the surface reaction Al(CH3)2(ads) + RuCl2(CO)3(ads) → Al(CH3)2Cl(ads) + RuCl(CO)3(ads) on Ru(0001) was studied in harmonic transition-state theory on rev-vdW-DF2 (remark: this method missed its lab check on barriers; a ligand is bound by another atom than usual; only an estimate, as no saddle converged), where its common logarithm of the rate constant of the back reaction in s⁻¹ per site, at 300 °C and unit coverages equals 8.9. the cleavage of SiH2I2* into SiH2I* and I* on the (100) face of Co/Si-terminated CoSi predosed with 0.6 iPr-dad per square nanometre (1.56 nm² cell, iPr-dad: 1,4-diisopropyl-1,4-diazabutadiene) was studied in harmonic transition-state theory on RPBE//rev-vdW-DF2, where its common logarithm of the rate constant of the back reaction in s⁻¹ per site, at 300 °C and unit coverages equals 6.2 and its log₁₀ of the reaction probability per gas-surface collision at 300 °C, without blocking by the layer equals 0.0. Within harmonic transition-state theory on optB88-vdW//rev-vdW-DF2, the loss of one H atom from adsorbed BH3 to the Mo(321) surface, leaving BH2* and H*, at a chlorine precoverage of 7.2 atoms per nm² (slab area 1.11 × 10⁻¹⁴ cm² per cell) (remark: the same calculation in rev-vdW-DF2 missed its lab check on clean surfaces' barriers; the layer rearranges into a higher form than its reference, and a lower one may exist) is found to have a common logarithm of the rate constant of the back reaction in s⁻¹ per site, at 300 °C and unit coverages of 8.9. the reaction SiH3Cl* → SiH2Cl* + H* on Ni/Si-terminated NiSi(111) precovered with 1.9 (EtCp) per nm² (slab area 1.54 × 10⁻¹⁴ cm² per cell) was studied in harmonic transition-state theory on optB88-vdW//rev-vdW-DF2 (remark: the same calculation in rev-vdW-DF2 missed its lab check on clean surfaces' barriers; no saddle, as the path falls straight to the products), where its common logarithm of the rate constant of the back reaction in s⁻¹ per site, at 300 °C and unit coverages equals 0.0 and its log₁₀ of the reaction probability per gas-surface collision at 300 °C, without blocking by the layer equals -1.0.